Computed values

monoclinic YScCu2Te4 (No. 10) | SCAN0 | strong-absorption onset (α = 10 μm⁻¹) 2.587 eV | reflectance at 589 nm 29.98 % | n(589 nm) 3.420 | extinction coefficient κ (λ = 589 nm) 0.011 | n(193 nm) 2.018 | extinction coefficient κ (λ = 193 nm) 1.716